Computed values

[mBJ] orthorhombic ScHfNO2 (I212121), biaxially strained by -1% in the (001) plane: mean electron effective mass = 0.81 electron masses
[DFT (PBEsol)] trigonal Cd2Mg4S3Se3 (P3m1): mean electron effective mass = 0.17 electron masses
[AM05] trigonal Sn2BO3Br (P321) (remark: doubtful): mean electron effective mass = 0.95 electron masses
[DFT-LDA] AgGaS2 (P3m1), -3% uniaxial strain along [11-20] (remark: doubtful: the cells may differ in a second way, such as a distortion that only some of them made, so their differences needn't come from the stated change): mean electron effective mass = 0.37 electron masses
[TASK] orthorhombic CdP2 (cadmium phosphide) (Pna21): mean electron effective mass = 0.56 electron masses
[r2SCAN+rVV10] triclinic C2ClNO (P-1): mean electron effective mass = 3.17 electron masses
[DFT (PBEsol)] rhombohedral B4P3As (R3m): mean electron effective mass = 0.31 electron masses
[DFT (r2SCAN)] K2PbSnGeS4 (Cm): mean electron effective mass = 0.43 electron masses
[optB88-vdW] tetragonal Li2CN2 (I4/mmm), biaxially strained by -0.5% in the (001) plane: mean electron effective mass = 0.81 electron masses
[WC] orthorhombic ordered Cd0.8Mg0.2S0.8Te0.2 (Imm2): mean electron effective mass = 0.12 electron masses
[GLLB-SC] HgBH5 (C2/c): mean electron effective mass = 0.40 electron masses
[HSE06+D3(BJ)] XeC2O4F2 (C2/m), -1.5% biaxial strain in the (100) plane: mean electron effective mass = 2.21 electron masses
[DFT-LDA] hexagonal SrHOF (P63mc) (remark: doubtful: it relaxed to a cell whose proportions differ from the given one's by over 8%): mean electron effective mass = 0.47 electron masses
[DFT (PBEsol)] B1 BaO, +3% shear deformation between [001] and [110] (remark: doubtful): mean electron effective mass = 0.49 electron masses [experiment: unstrained BaO (phase not stated): electron mass 0.59 m_e (600 K, Hall mobility)]
[DFT (PBEsol)] Ga2AlAsN2 (C2221): mean electron effective mass = 0.11 electron masses
[DFT (r2SCAN)] Ta2Pd2AlIn (P-4m2) (remark: doubtful): mean electron effective mass = 0.38 electron masses
[DFT (PBEsol)] monoclinic ordered ZnSiP1.5Sb0.5 (C2), lattice parameters set to Zn2Si2P3As values: mean electron effective mass = 0.29 electron masses
[DFT (r2SCAN)] orthorhombic ordered In0.4Al0.6As0.6P0.4 (Imm2): mean electron effective mass = 0.24 electron masses
[DFT (r2SCAN)] tetragonal Tl2SeCl4Br2 (I4/mmm), +3% (001) biaxial strain, out-of-plane dimension fixed: mean electron effective mass = 0.54 electron masses
[hybrid DFT (HSE06)] rhombohedral ZnMn2SnO6 (zinc manganese tin oxide) (R3), ferromagnetic configuration: mean electron effective mass = 0.85 electron masses
[hybrid DFT (HSE06)] rhombohedral KClF6 (R-3m), biaxially strained by -0.8% in the (11-20) plane (remark: doubtful: two programs disagree under PBEsol): mean electron effective mass = 1.76 electron masses
[r2SCAN+D3(BJ)] tetragonal ordered CdSe0.2Te0.8 (I-4): mean electron effective mass = 0.09 electron masses
[hybrid DFT (HSE06)] LiSb3O4Br2 (Amm2), -1% biaxial strain in the (100) plane: mean electron effective mass = 0.55 electron masses
[r2SCAN+D4] monoclinic C26H16O2 (P21/c): mean electron effective mass = 1.36 electron masses